Computed values

## TiCrSi₂ (Pmn2₁, no. 31)
DFT (r2SCAN) results
maximum atomic magnetic moment μ_max: 2.30 μ_B
J_s: 0.42 T
magnitude of the spin polarisation of the Fermi-level density of states: 38 %
min(E_non-FM) − E_FM: 27 meV per magnetic atom

## InAl₂TiO₆ (P1̄, no. 2)
r2SCAN+U results
remark: the magnetic order is undecided
maximum atomic magnetic moment μ_max: 0.71 μ_B
J_s: 0.10 T
min(E_non-FM) − E_FM: 0.0 meV per magnetic atom

## CaMgFeTe₃ (P4mm, no. 99)
DFT (r2SCAN) results
maximum atomic magnetic moment μ_max: 3.33 μ_B
J_s: 0.00 T
min(E_non-FM) − E_FM: -68 meV per magnetic atom

## Pd₃Ge₂O₅ (Pmn2₁, no. 31)
DFT (r2SCAN) results
remark: the magnetic order is undecided
maximum atomic magnetic moment μ_max: 0.44 μ_B
J_s: 0.00 T
magnitude of the spin polarisation of the Fermi-level density of states: 0.00 %
min(E_non-FM) − E_FM: -3 meV per magnetic atom

## ZnNi₃O₄ (R3m, no. 160)
r2SCAN+U results
maximum atomic magnetic moment μ_max: 1.66 μ_B
J_s: 0.00 T
min(E_non-FM) − E_FM: -63 meV per magnetic atom

## MnZn₂ (P6/mmm, no. 191)
DFT (r2SCAN) results
maximum atomic magnetic moment μ_max: 3.89 μ_B
J_s: 0.00 T
magnitude of the spin polarisation of the Fermi-level density of states: 0.00 %
min(E_non-FM) − E_FM: -31.1 meV per magnetic atom

## Li₁₆CuTi₅Nb₂Si₈O₃₉(O₂) (P1, no. 1)
DFT (r2SCAN) results
maximum atomic magnetic moment μ_max: 0.61 μ_B
J_s: 0.00 T
min(E_non-FM) − E_FM: -37 meV per magnetic atom

## YFeN₂ (C2/m, no. 12)
DFT (r2SCAN) results
maximum atomic magnetic moment μ_max: 3.08 μ_B
J_s: 0.00 T
min(E_non-FM) − E_FM: -377.5 meV per magnetic atom